Within GGA-PBEsol, orthorhombic KYHf₂O₆ in #38 (at the lattice parameters of KLaHf₂O₆) is found to have a mean nearest-neighbor separation of 2.137 Å and an average Y-site bond length (11 nearest neighbors) of 2.750 Å.
Within PBE+D3(BJ), W4Se7Te in Cm (+2.4% biaxial strain in the (100) plane, other dimensions held) is found to have a mean nearest-neighbor separation of 2.567 Å, a shortest Te–X distance (X in the first shell) of 2.721 Å and a largest Te–ligand distance in the first coordination shell of 2.724 Å.
Within GGA-PBE, orthorhombic Al₂InN₃ in #36 ((001) plane strained biaxially by +3%, remaining dimensions unchanged) is found to have a mean nearest-neighbor separation of 1.990 Å, a shortest N–X distance (X in the first shell) of 1.939 Å and a largest N–ligand distance in the first coordination shell of 1.956 Å.
tetragonal Y₆AlC₂Pb in #123 ((001) plane strained biaxially by -3%, remaining dimensions unchanged) was studied in LDA, where its mean nearest-neighbor separation equals 2.538 Å, its shortest Y–X distance (X in the first shell) equals 2.330 Å and its largest Y–ligand distance in the first coordination shell equals 2.414 Å.
Within GGA-PBE, monoclinic Ga₂AlAs₂Sb in #8 ([001]–[010] shear strain: +2.25%) is found to have a mean nearest-neighbor separation of 2.521 Å, a shortest Al–X distance (X in the first shell) of 2.481 Å and a largest Al–ligand distance in the first coordination shell of 2.683 Å.
Within GGA-PBE, rhombohedral CdInAlO₄ in #160 ([11-20]–[0001] shear strain: +6.75%) is found to have a mean nearest-neighbor separation of 2.020 Å, a shortest Cd–X distance (X in the first shell) of 2.176 Å and a largest Cd–ligand distance in the first coordination shell of 2.209 Å.
monoclinic PdIr₃GeSi₃ in #6 (at the lattice parameters of PdNi₃GeSi₃) was studied in GGA-PBEsol, where its mean nearest-neighbor separation equals 2.346 Å and its average Ir-site bond length (10 nearest neighbors) equals 2.537 Å.
Within r²SCAN, antifluorite Mg₂Ge (at the lattice parameters of Mg₂Si) is found to have a mean nearest-neighbor separation of 2.745 Å and an average Ge-site bond length (8 nearest neighbors) of 2.745 Å.
Within GGA-PBEsol, tetragonal TiV₂N₃ in #139 (at the lattice parameters of TiNb₂N₃) is found to have a mean nearest-neighbor separation of 2.073 Å and an average V-site bond length (6 nearest neighbors) of 2.168 Å.
MoSi2-type AlAu2 in I4/mmm (on the lattice of MnAu2) was studied in GGA-PBEsol, where its mean nearest-neighbor separation equals 2.722 Å and its average Al-site bond length (10 nearest neighbors) equals 2.768 Å.
Within GGA-PBEsol, a sheet of ScFeCl6 (+1% biaxial strain in its plane) is found to have a mean nearest-neighbor separation of 2.392 Å, a thickness excluding van der Waals radii of 2.769 Å, a shortest Fe–X distance (X in the first shell) of 2.380 Å and a largest Fe–ligand distance in the first coordination shell of 2.380 Å.
Within GGA-PBEsol, tetragonal MnZn₃ in #123 ((001) plane strained biaxially by +1.6%, remaining dimensions unchanged) is found to have a mean nearest-neighbor separation of 2.639 Å, a shortest Mn–X distance (X in the first shell) of 2.639 Å and a largest Mn–ligand distance in the first coordination shell of 2.728 Å.
rhombohedral Cr₂O₃ in #167 ([11-20]–[1-100] shear strain: +3.6%) was studied in LDA, where its mean nearest-neighbor separation equals 1.901 Å, its shortest Cr–X distance (X in the first shell) equals 1.896 Å and its largest Cr–ligand distance in the first coordination shell equals 1.980 Å.
orthorhombic Fe₄Co in #69 ([100]–[010] shear strain: +4.5%) was studied in GGA-PBEsol, where its mean nearest-neighbor separation equals 2.369 Å, its shortest Fe–X distance (X in the first shell) equals 2.369 Å and its largest Fe–ligand distance in the first coordination shell equals 2.472 Å.
Within GGA-PBE, tetragonal HfNbN₂ in #123 (at the lattice parameters of HfVN₂) is found to have a mean nearest-neighbor separation of 2.185 Å and an average Nb-site bond length (6 nearest neighbors) of 2.186 Å.
Within GGA-PBEsol, Nb6AlSiC4 in P-6m2 (+4.5% shear strain between [11-20] and [1-100]) is found to have a mean nearest-neighbor separation of 2.265 Å, a shortest C–X distance (X in the first shell) of 2.145 Å and a largest C–ligand distance in the first coordination shell of 2.243 Å.